Calculated properties

ZnO (P42/mnm), (100) surface, 11.1 Å film by MACE-MPA-0 (machine-learned potential) => specific surface energy 0.6 J/m^2